Computed values

1. ordered Sn₀.₂₅Ge₀.₇₅S (Pmmm, no. 47), at 1.5 GPa: DFT (r2SCAN) a 3.854 Å, lattice parameter b 5.471 Å, c 7.739 Å, D_calc 4.731 g cm⁻³, mean nearest-neighbour distance 2.693 Å, d_min(Sn–first shell) 2.735 Å
2. copper(II) hexafluorozirconate (P3̄1c, no. 163): SevenNet-l3i5 (machine-learned potential) (remark: without LO-TO splitting) ω_max(Γ) 591 cm^-1
3. MgY₂HfO₆ (magnesium yttrium hafnium oxide) (R3̄, no. 148): DFT (PBEsol) (remark: without LO-TO splitting) ω_max(Γ) 691 cm^-1
4. MoZrCSi (R3m, no. 160), at 3 GPa: DFT (PBEsol) volume per atom 14.0 Å³/atom
5. VWO5 (Cm): DFT (r2SCAN) ΔH_f -2.41 eV atom⁻¹
6. Fe-Ga compound Fe₇Ga (I4/mmm, no. 139): MACE-MPA-0 (machine-learned potential) single-crystal elastic constant C44 121.0 GPa, VRH Poisson's ratio 0.305, polycrystalline P-wave velocity 6.069 km/s, shear sound speed (polycrystalline) 3.212 km/s, Debye temperature Θ_D from the average sound velocity 465.7 K
7. Al7PSb6 (I-4m2), +1% uniaxial strain along [100]: r2SCANh theoretical minimum vertical band gap 1.561 eV
8. MgBe₃Se₄ (magnesium beryllium selenide) (P4̄3m, no. 215): mBEEF ΔH_f -0.95 eV atom⁻¹
9. Sr-Au-Bi compound SrAuBi (P6₃/mmc, no. 194): DFT (PBEsol) ΔH_f -0.75 eV atom⁻¹
10. ordered LiMg₀.₅Cd₀.₅Sb (P4̄m2, no. 115), in the Li₂MgCdBi₂ lattice: DFT (PBEsol) conduction-band effective mass 0.07 m₀
11. Mo2WCo5Ni4 (Pmm2): SevenNet-0 (machine-learned potential) volume per atom 11.8 Å³/atom
12. Y-Cr-Ga compound YCrGa₅ (P4/mmm, no. 123), FM: rMS-RPBEl ΔH_f -0.34 eV atom⁻¹
13. Co-Sn compound Co₂Sn₃ (P6₃/mmc, no. 194): DFT (r2SCAN) ΔH_f 0.11 eV atom⁻¹
14. LaIr₂GaSi (lanthanum iridium gallium silicide) (I4mm, no. 107): rMS-RPBEl theoretical electronic band gap 0.00 eV
15. Co-Mn compound CoMn₃ (P4/nmm, no. 129): SevenNet-0 (machine-learned potential) volume per atom 10.8 Å³/atom
16. ZrSi4C5 (R3m): DFT (PBEsol) (remark: without LO-TO splitting) ω_max(Γ) 901 cm^-1